DFT results

OH-terminated amorphous TiO₂ (4.1 OH nm⁻²), MoF6 adsorbed, simulation cell cross-section 1.46 nm²; transition-state theory on optB88-vdW//r²SCAN+rVV10 (remark: not checked against measurements; one patch of a glass that a learned potential made); Arrhenius activation energy for molecular desorption (250 °C) 0.65 eV; log10 of the rate coefficient for molecular desorption in s⁻¹ at 150 °C 10.5; log10 of the rate coefficient for molecular desorption in s⁻¹ at 250 °C 11.9; log10 of the rate coefficient for molecular desorption in s⁻¹ at 350 °C 12.9
OH-terminated amorphous Al₂O₃ (7.2 OH nm⁻²), (ethylcyclopentadienyl)(pyrrolyl)ruthenium adsorbed, simulation cell cross-section 1.11 nm²; transition-state theory on ωB97M-V//r²SCAN+rVV10 (remark: not checked against measurements; one patch of a glass that a learned potential made; the slab has a lower form); Arrhenius activation energy for molecular desorption (250 °C) 1.96 eV; log10 of the rate coefficient for molecular desorption in s⁻¹ at 150 °C -4.4; log10 of the rate coefficient for molecular desorption in s⁻¹ at 250 °C 0.1; log10 of the rate coefficient for molecular desorption in s⁻¹ at 350 °C 3.1; log10 of the rate coefficient for molecular desorption in s⁻¹ at 450 °C 5.3
amorphous Si₃N₄, surface groups: 4.3 NH₂/nm² + 4.3 NH/nm², (benzene)(1,3-cyclohexadiene)ruthenium adsorbed, simulation cell cross-section 1.16 nm²; transition-state theory on r²SCAN+rVV10 (remark: not checked against measurements; one patch of a glass that a learned potential made; the slab has a lower form); Arrhenius activation energy for molecular desorption (250 °C) 0.80 eV; log10 of the attempt frequency for molecular desorption in s⁻¹ at 250 °C 18.0; log10 of the rate coefficient for molecular desorption in s⁻¹ at 150 °C 8.4; log10 of the rate coefficient for molecular desorption in s⁻¹ at 250 °C 10.3; log10 of the rate coefficient for molecular desorption in s⁻¹ at 350 °C 11.5; log10 of the rate coefficient for molecular desorption in s⁻¹ at 450 °C 12.3
OH-terminated amorphous HfO₂ (6.7 OH nm⁻²), H2O adsorbed on a full inhibitor layer of 3-hexyne (bound by hexyne + H* → C6H11*; 2.5 per nm²), simulation cell cross-section 1.19 nm²; transition-state theory on rev-vdW-DF2//r²SCAN+rVV10 (remark: r2SCAN+rVV10 missed its lab check on layers' densities and losses; one patch of a glass that a learned potential made); Arrhenius activation energy for molecular desorption (250 °C) 0.80 eV; log10 of the rate coefficient for molecular desorption in s⁻¹ at 150 °C 7.0; log10 of the rate coefficient for molecular desorption in s⁻¹ at 250 °C 8.9; log10 of the rate coefficient for molecular desorption in s⁻¹ at 350 °C 10.1; log10 of the rate coefficient for molecular desorption in s⁻¹ at 450 °C 10.9
clean W(110) surface, W(CO)6 adsorbed, simulation cell cross-section 1.13 nm²; transition-state theory on rev-vdW-DF2//r²SCAN+rVV10 (remark: this method missed its lab check on desorption; the adsorbed molecule has a nearly broken bond); Arrhenius activation energy for molecular desorption (250 °C) 4.82 eV; log10 of the rate coefficient for molecular desorption in s⁻¹ at 150 °C -37.5; log10 of the rate coefficient for molecular desorption in s⁻¹ at 250 °C -26.5; log10 of the rate coefficient for molecular desorption in s⁻¹ at 350 °C -19.1; log10 of the rate coefficient for molecular desorption in s⁻¹ at 450 °C -13.7
clean Ru(0001) surface, RuO4 adsorbed on a full inhibitor layer of N,N-dimethylaniline (bound by PhNMe2 → C8H10N* + ½ H2; 1.9 per nm²), less one molecule per cell,, simulation cell cross-section 1.57 nm²; transition-state theory on rev-vdW-DF2//r²SCAN+rVV10 (remark: not checked against measurements; with estimated vibrations); Arrhenius activation energy for molecular desorption (250 °C) 4.14 eV; log10 of the rate coefficient for molecular desorption in s⁻¹ at 150 °C -31.6; log10 of the rate coefficient for molecular desorption in s⁻¹ at 250 °C -22.2; log10 of the rate coefficient for molecular desorption in s⁻¹ at 350 °C -15.8
bare Mo(110), MoCl5 adsorbed on a full inhibitor layer of pyrrole (bound by pyrrole → C4H4N* + ½ H2; 4.6 per nm²), 1.54 nm² cell; transition-state theory on r²SCAN+rVV10 (remark: not checked against measurements; each molecule is taken to wait as the bound ion; the adsorbed precursor is ionized, so this holds only at about one per cell; with estimated vibrations); Arrhenius activation energy for molecular desorption (400 °C) 2.16 eV; log10 of the attempt frequency for molecular desorption in s⁻¹ at 400 °C 16.8; log10 of the rate coefficient for molecular desorption in s⁻¹ at 250 °C -4.0; log10 of the rate coefficient for molecular desorption in s⁻¹ at 400 °C 0.6; log10 of the rate coefficient for molecular desorption in s⁻¹ at 550 °C 3.6
model SiOCH: methylated a-SiO₂, 2.8 Si-CH₃ nm⁻², 1.4 OH nm⁻², (2,4-dimethylpentadienyl)(ethylcyclopentadienyl)ruthenium adsorbed, simulation cell cross-section 1.45 nm²; transition-state theory on ωB97M-V//r²SCAN+rVV10 (remark: not checked against measurements; one patch of a glass that a learned potential made; the slab may have a lower form); Arrhenius activation energy for molecular desorption (250 °C) 0.96 eV; log10 of the rate coefficient for molecular desorption in s⁻¹ at 150 °C 6.7; log10 of the rate coefficient for molecular desorption in s⁻¹ at 250 °C 8.9; log10 of the rate coefficient for molecular desorption in s⁻¹ at 350 °C 10.4; log10 of the rate coefficient for molecular desorption in s⁻¹ at 450 °C 11.4
clean Cu(111) surface, (cyclopentadienyl)tris(dimethylamido)hafnium adsorbed on a full inhibitor layer of 1,2,4-triazole (bound by triazole → C2H2N3* + ½ H2; 5.4 per nm²), simulation cell cross-section 1.48 nm²; transition-state theory on r²SCAN+rVV10 (remark: not checked against measurements; with estimated vibrations); Arrhenius activation energy for molecular desorption (250 °C) 1.37 eV; log10 of the attempt frequency for molecular desorption in s⁻¹ at 250 °C 19.5; log10 of the rate coefficient for molecular desorption in s⁻¹ at 150 °C 3.2; log10 of the rate coefficient for molecular desorption in s⁻¹ at 250 °C 6.3; log10 of the rate coefficient for molecular desorption in s⁻¹ at 350 °C 8.4
clean (100) surface of TiN, MoOCl4 adsorbed on a full inhibitor layer of acetylacetone (enol) (bound by Hacac → C5H7O2* + ½ H2; 3.4 per nm²), simulation cell cross-section 1.78 nm²; transition-state theory on rev-vdW-DF2//r²SCAN+rVV10 (remark: not checked against measurements; each molecule is taken to wait as the bound ion; its electronic state is in doubt; the adsorbed precursor is ionized, so this holds only at about one per cell; with estimated vibrations); Arrhenius activation energy for molecular desorption (400 °C) 2.07 eV; log10 of the rate coefficient for molecular desorption in s⁻¹ at 250 °C -3.4; log10 of the rate coefficient for molecular desorption in s⁻¹ at 400 °C 1.1; log10 of the rate coefficient for molecular desorption in s⁻¹ at 550 °C 3.9
OH-terminated amorphous Ta₂O₅ (4.7 OH nm⁻²), tetrakis(dimethylamido)hafnium adsorbed on a full inhibitor layer of butanethiol (bound by BuSH + OH* → C4H9S* + H2O; 3.1 per nm²), simulation cell cross-section 1.27 nm²; transition-state theory on optB88-vdW//r²SCAN+rVV10 (remark: not checked against measurements; one patch of a glass that a learned potential made; the slab has a lower form; with estimated vibrations); Arrhenius activation energy for molecular desorption (250 °C) 1.40 eV; log10 of the rate coefficient for molecular desorption in s⁻¹ at 150 °C 7.1; log10 of the rate coefficient for molecular desorption in s⁻¹ at 250 °C 10.3; log10 of the rate coefficient for molecular desorption in s⁻¹ at 350 °C 12.4
clean Co(0001) surface, dicarbonyl(methylcyclopentadienyl)(nitrosyl)molybdenum adsorbed, simulation cell cross-section 0.84 nm²; transition-state theory on r²SCAN+rVV10; Arrhenius activation energy for molecular desorption (250 °C) 3.24 eV; log10 of the attempt frequency for molecular desorption in s⁻¹ at 250 °C 20.5; log10 of the rate coefficient for molecular desorption in s⁻¹ at 150 °C -18.1; log10 of the rate coefficient for molecular desorption in s⁻¹ at 250 °C -10.7; log10 of the rate coefficient for molecular desorption in s⁻¹ at 350 °C -5.7; log10 of the rate coefficient for molecular desorption in s⁻¹ at 450 °C -2.2